Relaxed structures from a DFT study of O on Sb's site in GaSb (F-43m)

They can include metastable forms, forms that only their symmetry keeps from distorting, and reference structures, such as a clean host or a free molecule. Many lattices were held, and may come from another functional. Learned potentials proposed many of the starting structures, and made any amorphous part.

A supercell with the defect (108 Ga, 1 O and 107 Sb atoms, charge +1), relaxed in r2SCAN:
216
Lattice="0.0002 0 -18.3959 18.3976 0 -0.0002 0 -18.3979 0" pbc="T T T"
Ga 6.179 -18.362 -18.36
Ga 3.105 -15.286 -18.357
Ga 9.217 -15.32 -18.393
Ga 6.147 -12.248 -18.392
Ga 0.035 -6.125 -18.393
Ga 15.341 -3.033 -18.393
Sb 1.536 -4.436 -16.994
Sb 17.029 -1.53 -16.996
Sb 1.601 -16.875 -16.874
Sb 13.822 -16.878 -16.877
Sb 10.75 -13.791 -16.862
Sb 16.881 -13.81 -16.875
Sb 1.536 -10.729 -16.862
Sb 7.672 -10.712 -16.861
Sb 13.811 -10.727 -16.869
Sb 10.735 -7.651 -16.869
Sb 4.586 -7.64 -16.877
Sb 16.877 -7.647 -16.867
Sb 7.653 -4.583 -16.875
Sb 13.816 -4.587 -16.867
Sb 4.589 -1.463 -16.874
Sb 10.736 -1.53 -16.862
Sb 7.702 -16.838 -16.837
Sb 4.627 -13.761 -16.836
Ga 0.003 -15.358 -15.356
Ga 3.06 -6.041 -15.416
Ga 6.108 -3.063 -15.355
Ga 15.425 -0.007 -15.419
Ga 3.103 -18.362 -15.284
Ga 9.216 -18.395 -15.317
Ga 6.15 -15.316 -15.313
Ga 12.285 -15.336 -15.334
Ga 9.208 -12.256 -15.329
Ga 15.34 -12.274 -15.34
Ga 3.071 -12.249 -15.316
Ga 0.007 -9.19 -15.334
Ga 6.13 -9.179 -15.333
Ga 12.266 -9.198 -15.339
Ga 9.192 -6.124 -15.339
Ga 15.338 -6.127 -15.33
Ga 0 -3.067 -15.334
Ga 12.277 -3.06 -15.334
Sb 10.75 -16.863 -13.792
Sb 16.88 -16.876 -13.811
Sb 4.626 -16.838 -13.761
Sb 1.543 -13.817 -13.816
Sb 7.678 -13.785 -13.784
Sb 13.808 -13.799 -13.8
Sb 4.601 -10.712 -13.791
Sb 10.737 -10.726 -13.797
Sb 16.873 -10.735 -13.809
Sb 7.664 -7.654 -13.798
Sb 13.799 -7.664 -13.808
Sb 1.54 -7.612 -13.849
Sb 4.588 -4.583 -13.81
Sb 10.729 -4.589 -13.808
Sb 16.869 -4.594 -13.801
Sb 1.541 -1.525 -13.806
Sb 7.647 -1.523 -13.816
Sb 13.852 -1.525 -13.849
Ga 9.209 -15.332 -12.254
Ga 15.34 -15.342 -12.273
Ga 0.006 -12.281 -12.279
Ga 6.133 -12.256 -12.254
Ga 12.268 -12.268 -12.266
Ga 3.062 -9.166 -12.28
Ga 9.197 -9.196 -12.266
Ga 15.331 -9.208 -12.278
Ga 0.006 -6.13 -12.274
Ga 6.124 -6.124 -12.271
Ga 12.257 -6.134 -12.277
Ga 3.065 -3.054 -12.264
Ga 9.184 -3.061 -12.279
Ga 15.335 -3.061 -12.274
Ga 0.013 -0.002 -12.265
Ga 12.298 -0.007 -12.282
Ga 6.145 -18.395 -12.247
Ga 3.07 -15.32 -12.246
Sb 16.867 -7.673 -10.75
Sb 13.79 -4.596 -10.75
Sb 1.535 -16.863 -10.727
Sb 7.671 -16.863 -10.713
Sb 13.81 -16.869 -10.73
Sb 4.6 -13.791 -10.713
Sb 10.737 -13.797 -10.726
Sb 16.873 -13.808 -10.736
Sb 1.541 -10.743 -10.744
Sb 7.666 -10.726 -10.726
Sb 13.8 -10.735 -10.736
Sb 4.594 -7.651 -10.728
Sb 10.727 -7.663 -10.736
Sb 1.534 -4.597 -10.736
Sb 7.655 -4.589 -10.735
Sb 4.6 -1.53 -10.727
Sb 10.718 -1.524 -10.745
Sb 16.867 -1.531 -10.737
Ga 0.006 -15.335 -9.188
Ga 6.129 -15.336 -9.178
Ga 12.265 -15.341 -9.198
Ga 3.061 -12.282 -9.164
Ga 9.196 -12.268 -9.195
Ga 15.33 -12.279 -9.207
Ga 6.124 -9.198 -9.197
Ga 12.257 -9.207 -9.206
Ga 18.391 -9.219 -9.218
Ga 3.064 -6.118 -9.19
Ga 9.185 -6.134 -9.206
Ga 15.316 -6.149 -9.226
Ga 6.129 -3.06 -9.187
Ga 12.245 -3.073 -9.219
Ga 18.394 -3.07 -9.209
Ga 3.066 0 -9.196
Ga 9.181 -0.007 -9.166
Ga 15.345 -0.002 -9.192
Sb 10.733 -16.869 -7.654
Sb 7.663 -13.799 -7.655
Sb 13.797 -13.807 -7.666
Sb 16.866 -10.75 -7.674
Sb 4.593 -10.727 -7.652
Sb 10.727 -10.735 -7.664
Sb 1.534 -7.686 -7.686
Sb 7.655 -7.664 -7.665
Sb 13.788 -7.674 -7.675
Sb 10.713 -4.596 -7.673
Sb 16.849 -4.613 -7.696
Sb 1.528 -1.537 -7.672
Sb 13.775 -1.529 -7.689
Sb 4.585 -16.878 -7.641
Sb 16.875 -16.866 -7.65
Sb 1.54 -13.848 -7.613
Sb 4.596 -4.587 -7.648
Sb 7.614 -1.525 -7.611
Ga 18.355 -6.182 -6.181
Ga 15.28 -3.108 -6.183
Ga 0.033 -18.393 -6.125
Ga 9.19 -15.342 -6.124
Ga 15.337 -15.331 -6.126
Ga 0.005 -12.276 -6.129
Ga 6.122 -12.274 -6.123
Ga 12.256 -12.279 -6.133
Ga 3.064 -9.192 -6.116
Ga 9.185 -9.208 -6.133
Ga 15.315 -9.227 -6.149
Ga 6.133 -6.127 -6.126
Ga 12.238 -6.149 -6.148
Ga 9.189 -3.061 -6.129
Ga 3.07 -3.033 -6.123
Ga 12.271 -0.002 -6.119
Ga 3.061 -15.418 -6.04
Ga 6.044 -0.007 -6.039
Sb 1.554 -4.66 -4.659
Sb 16.801 -1.509 -4.663
Sb 7.652 -16.876 -4.584
Sb 13.814 -16.866 -4.589
Sb 4.587 -13.81 -4.583
Sb 10.727 -13.808 -4.591
Sb 16.869 -13.801 -4.594
Sb 13.789 -10.75 -4.598
Sb 1.534 -10.737 -4.596
Sb 7.654 -10.735 -4.59
Sb 10.713 -7.673 -4.597
Sb 16.849 -7.696 -4.614
Sb 4.596 -7.647 -4.586
Sb 7.662 -4.594 -4.594
Sb 13.767 -4.613 -4.614
Sb 10.726 -1.531 -4.597
Sb 1.538 -16.996 -4.439
Sb 4.467 -1.53 -4.435
Ga 18.069 -3.391 -3.395
Ga 6.107 -15.358 -3.063
Ga -0.001 -15.341 -3.067
Ga 12.275 -15.335 -3.06
Ga 3.063 -12.268 -3.052
Ga 9.183 -12.281 -3.06
Ga 15.334 -12.276 -3.061
Ga 6.128 -9.19 -3.059
Ga 12.246 -9.219 -3.073
Ga 18.394 -9.211 -3.07
Ga 15.282 -6.182 -3.109
Ga 9.189 -6.13 -3.061
Ga 6.128 -3.067 -3.066
Ga 12.254 -3.07 -3.069
Ga 9.198 -0.002 -3.053
Ga 15.339 -18.393 -3.034
Ga 3.069 -6.125 -3.031
Ga 2.888 -0.178 -2.627
Sb 17.024 -16.996 -1.528
Sb 4.588 -16.875 -1.465
Sb 10.736 -16.863 -1.532
Sb 1.54 -13.81 -1.526
Sb 7.646 -13.817 -1.524
Sb 13.85 -13.848 -1.526
Sb 4.6 -10.729 -1.531
Sb 10.718 -10.743 -1.525
Sb 16.867 -10.737 -1.532
Sb 1.529 -7.674 -1.537
Sb 13.777 -7.687 -1.532
Sb 7.614 -7.612 -1.526
Sb 16.804 -4.661 -1.512
Sb 10.726 -4.597 -1.532
Sb 4.468 -4.436 -1.53
Sb 7.657 -1.526 -1.526
Sb 13.792 -1.537 -1.539
O 1.908 -1.163 -1.158
Ga 2.89 -2.631 -0.175
Ga 0.439 -0.178 -0.178
Ga 15.423 -15.418 -0.006
Ga 0.014 -12.268 -0.003
Ga 12.299 -12.282 -0.006
Ga 3.068 -9.199 0.002
Ga 9.183 -9.166 -0.005
Ga 15.347 -9.192 -0.003
Ga 12.273 -6.118 -0.003
Ga 6.047 -6.041 -0.007
Ga 9.199 -3.054 -0.002
Ga 12.267 0 0
